First-principles data

1. trigonal AuC8Rb (P3m1, no. 156): r2SCAN+rVV10 net spin moment 0.0 μB/atom
2. trigonal Cl6HfPb (P-31c, no. 163): r2SCAN+rVV10 net spin moment 0.0 μB/atom
3. monoclinic Ag3O4V (C2/c, no. 15): DFT (r2SCAN) net spin moment 0.0 μB/atom
4. rhombohedral Pt5SbSeTe3 (R3m, no. 160): DFT (r2SCAN) net spin moment 0.0 μB/atom
5. trigonal BaO8V2Zr (P-3m1, no. 164): DFT (r2SCAN) net spin moment 0.0 μB/atom
6. monoclinic O8V2W (Cm, no. 8): DFT (r2SCAN) net spin moment 0.0 μB/atom
7. orthorhombic BaO4Ru (Pnma, no. 62): DFT (PBEsol) net spin moment 0.0 μB/atom
8. tetragonal Ag2PdSe4Ta (I-42m, no. 121): DFT (PBE) net spin moment 0.0 μB/atom
9. cubic BrCu4I3 (P-43m, no. 215): HSE06+D3 net spin moment 0.0 μB/atom
10. tetragonal Cl7Mn2Rb3 (I4/mmm, no. 139): r2SCAN+U+rVV10 net spin moment 0.0 μB/atom
11. CaBeGe (P63/mmc): DFT (r2SCAN) net spin moment 0.0 μB/atom
12. monoclinic Ag2Hg2Mn (C2/m, no. 12): DFT (r2SCAN) net spin moment 0.0 μB/atom
13. monoclinic CaLiO4Sb (P2/m, no. 10): DFT (r2SCAN) net spin moment 0.0 μB/atom
14. tetragonal SeSiTh (I4/mmm, no. 139): DFT (r2SCAN) net spin moment 0.0 μB/atom
15. monoclinic CoF6Tl3 (C2/m, no. 12): r2SCAN+U net spin moment 0.0 μB/atom
16. cubic CaMnO2 (Fd-3m, no. 227): r2SCAN+rVV10 net spin moment 0.0 μB/atom
17. orthorhombic BiHgIO2 (Pbcn, no. 60): r2SCAN+D4 net spin moment 0.0 μB/atom
18. trigonal Al2C2Ti3V (P3m1, no. 156): DFT (r2SCAN) net spin moment 0.0 μB/atom
19. tetragonal OsZr3 (I-42m, no. 121): DFT (r2SCAN) net spin moment 0.0 μB/atom
20. NiSeCl (Pmmn): r2SCAN+rVV10 net spin moment 0.0 μB/atom
21. orthorhombic Cr2O6Ta (Pna21, no. 33): r2SCAN+U+rVV10 net spin moment 0.6 μB/atom
22. CsSr2Br5 (I4/mcm): HSEsol net spin moment 0.0 μB/atom
23. rhombohedral Cr2O3 (R-3c, no. 167): PBE+U net spin moment 0.0 μB/atom
24. cubic Na4O4Si (P-43n, no. 218): hybrid DFT (HSE06) net spin moment 0.0 μB/atom
25. orthorhombic Au5Cs7O2 (Immm, no. 71): DFT (PBE) net spin moment 0.0 μB/atom
26. rhombohedral IrLi6Pt2 (R-3m, no. 166): DFT (r2SCAN) net spin moment 0.0 μB/atom
27. trigonal BFeH2O6P (P3221, no. 154): r2SCAN+U (remark: the magnetic order is undecided) net spin moment 0.4 μB/atom
28. orthorhombic IrSnY (Pnma, no. 62): DFT (r2SCAN) net spin moment 0.0 μB/atom
29. LuB2C2 (P4/mbm): DFT (PBEsol) net spin moment 0.0 μB/atom
30. trigonal BaMg2P2 (P-3m1, no. 164): HSEsol net spin moment 0.0 μB/atom
31. tetragonal BiO4P (I41/a, no. 88): DFT (r2SCAN) net spin moment 0.0 μB/atom
32. Sr2CoO4 (I4/mmm): r2SCAN+rVV10 net spin moment 0.3 μB/atom